{"compound": "LuCuO2", "space_group": "R-3m, rhombohedral", "method": "AM05", "remark": "doubtful: it includes the strain energy of another functional's geometry", "ΔE_f [eV atom⁻¹]": -2.4}
{"compound": "Cs2TcF6", "space_group": "P-3m1", "method": "r2SCAN", "ΔE_f [eV atom⁻¹]": -2.7}
{"compound": "germanium disulphide", "space_group": "Pa-3, cubic", "method": "r²SCAN+D3(BJ)", "ΔE_f [eV atom⁻¹]": 0.0, "measured": "GeS2 (phase not stated): formation enthalpy = -125.4 kJ/mol, or -0.4332 eV/atom (298 K)"}
{"compound": "Ba2TiGeO6", "space_group": "P4/mmm, tetragonal", "method": "SevenNet-0 (machine-learned potential)", "ΔE_f [eV atom⁻¹]": -2.6}
{"compound": "HfPtO4", "space_group": "C2/m", "method": "r²SCAN+rVV10", "remark": "doubtful: it includes the strain energy of another functional's geometry", "ΔE_f [eV atom⁻¹]": -2.1}
{"compound": "YRh4Si6", "space_group": "I-42m, tetragonal", "method": "PET-OMat-S (machine-learned potential)", "ΔE_f [eV atom⁻¹]": -0.7}
{"compound": "SrIn4Ge3", "space_group": "P4/mmm, tetragonal", "method": "HSE06", "remark": "doubtful: it includes the strain energy of another functional's geometry", "ΔE_f [eV atom⁻¹]": -0.1}
{"compound": "barium digermanide", "space_group": "P6/mmm, hexagonal", "method": "r2SCAN", "ΔE_f [eV atom⁻¹]": -0.5}
{"compound": "CoGa2Al6", "space_group": "P-62m, hexagonal", "method": "HSE06", "ΔE_f [eV atom⁻¹]": -0.1}
{"compound": "C16H22Br6F2N2Sn", "space_group": "P-1, triclinic", "method": "HSE06+D3(BJ)", "remark": "doubtful: the cell isn't fully relaxed", "ΔE_f [eV atom⁻¹]": -0.4}
{"compound": "zinc diarsenide", "space_group": "Pa-3, cubic", "method": "PET-OMat-S (machine-learned potential)", "ΔE_f [eV atom⁻¹]": 0.1, "measured": "ZnAs2 (P21/c): formation enthalpy = -41.8 kJ/mol (single crystal, 298.15 K)"}
{"compound": "CaCu2Sn2", "space_group": "P4/nmm", "method": "r2SCAN", "ΔE_f [eV atom⁻¹]": -0.3}
{"compound": "germanium(IV) selenide", "space_group": "P41212, tetragonal", "method": "r²SCAN-L", "ΔE_f [eV atom⁻¹]": -0.2, "measured": "GeSe2 (phase not stated): formation enthalpy = -93.2 kJ/mol (single crystal, 298.15 K, mean of two discrepant calorimetric methods, uncertainty 12 kJ/mol, fluorine combustion)"}
{"compound": "In2SSe2", "space_group": "Cc, monoclinic", "method": "PET-OMat-S (machine-learned potential)", "ΔE_f [eV atom⁻¹]": -0.5}
{"compound": "Mg2Sn2HgTe5", "space_group": "Cm", "method": "PBEsol", "ΔE_f [eV atom⁻¹]": -0.4}
{"compound": "Sr2SI2", "space_group": "R-3m", "method": "LDA", "ΔE_f [eV atom⁻¹]": -2.3}
{"compound": "Sc3O", "space_group": "P63/mcm", "method": "LDA", "remark": "doubtful: it includes the strain energy of another functional's geometry", "ΔE_f [eV atom⁻¹]": -1.7}
{"compound": "Co2MnPd", "space_group": "P4/nmm, tetragonal", "method": "LDA", "ΔE_f [eV atom⁻¹]": 0.1}
{"compound": "Ru2VO6", "space_group": "P-421m, tetragonal", "method": "HSE06", "remark": "doubtful: it includes the strain energy of another functional's geometry", "ΔE_f [eV atom⁻¹]": -1.4}
{"compound": "Nb2FeIr3", "space_group": "Cmmm", "method": "PBEsol", "ΔE_f [eV atom⁻¹]": -0.5}
{"compound": "Rh5Ni", "space_group": "P4/mmm, tetragonal", "method": "LDA", "remark": "doubtful: it includes the strain energy of another functional's geometry", "ΔE_f [eV atom⁻¹]": 0.0}
{"compound": "CdSnZn2Te4", "space_group": "I-4", "method": "PBEsol", "ΔE_f [eV atom⁻¹]": -0.2}
{"compound": "Mg4Zn3O7", "space_group": "R-3m, rhombohedral", "system": "ordered R-3m structure with 29% unlike-atom pairs", "method": "r2SCAN", "ΔE_f [eV atom⁻¹]": -2.4}
{"compound": "Nb2IrGe2", "space_group": "P4/mbm", "method": "PBEsol", "ΔE_f [eV atom⁻¹]": -0.4}